Zr substituting for Hf (next to 1 C and 5 N) in Hf4CN3 [C2/m] (25% Zr) was studied in AM05, where its D(E) averaged from about 0.4 eV below to about 0.4 eV above E$_{F}$ equals 0.271 states/eV per atom.
Pt4Bi5P3 [R3] was studied in r²SCAN, where its D(E) averaged from about 0.4 eV below to about 0.4 eV above E$_{F}$ equals 0.252 states/eV per atom and its mixing energy relative to PtP$_{2}$ and PtBi$_{2}$ in the Pa-3 structure equals 160.6 meV/atom.
TaSi$_{4}$C$_{5}$ [P3m1] was studied in GFN1-xTB (tight binding), where its D(E) averaged from about 0.4 eV below to about 0.4 eV above E$_{F}$ equals 0.276 states/eV per atom.
B at the C position (site 4 of 4) in Si$_{3}$C$_{2}$ [R3m] (25% B doping) was studied in LDA, where its D(E) averaged from about 0.4 eV below to about 0.4 eV above E$_{F}$ equals 0.208 states/eV per atom.
Cd at the Re position in ReFe$_{3}$ [P6$_{3}$/mmc] (25% Cd doping) was studied in r²SCAN (remark: doubtful), where its D(E) averaged from about 0.4 eV below to about 0.4 eV above E$_{F}$ equals 0.913 states/eV per atom, its DOS spin polarization near E$_{F}$ equals -16.05 %, its total spin moment m$_{s}$ of the cell equals 14.9 Bohr magnetons and its highest spin moment of any atom equals 2.438 Bohr magnetons.
Within GGA-PBEsol, HfTiSi$_{4}$ [P2$_{1}$/m] is found to have a D(E) averaged from about 0.4 eV below to about 0.4 eV above E$_{F}$ of 0.269 states/eV per atom.
Within revPBE, Hf3AsPS3 [P-6] is found to have a D(E) averaged from about 0.4 eV below to about 0.4 eV above E$_{F}$ of 0.173 states/eV per atom.
Within r²SCAN, ThGa$_{2}$ [P6/mmm] ((0001) biaxial strain, ε$_{∥}$ = -0.75%) (remark: doubtful) is found to have a D(E) averaged from about 0.4 eV below to about 0.4 eV above E$_{F}$ of 0.275 states/eV per atom.